Simulation summary

According to r2SCAN, an O atom (bonded to 1 In, 1 Ga and 1 Zn; 3.97 Å from the defect) at interstitial H (charge -1; as a hydroxyl; nearest metals Ga at 2.3 Å, Zn at 2.6 Å, In at 2.8 Å, In at 2.8 Å and Zn at 2.9 Å) in amorphous InGaZnO4 with a low mass density of 5.53 g cm⁻³ (remark: such values missed their lab check; a learned potential made the glass; it may ionize in a larger cell; metals trap two of the electrons, and in HSE06 such forms are almost never as stable as charge +1; includes a lasting rearrangement of the glass) has a ¹⁷O quadrupole coupling C_Q (eQV_zz/h) of 3.88 MHz and an electric-field-gradient (EFG) asymmetry η of 0.51.